Simulation summary

HSE06@PBE gives AlBP2 (P3m1) (-0.5% biaxial strain in the (11-20) plane) a calculated energy gap of 1.0 eV.

DFT-LDA predicts that cubic AlAu2Ti (Fm-3m, No. 225) (cell parameters taken from TiCu2Al) has a calculated energy gap of 0.0 eV.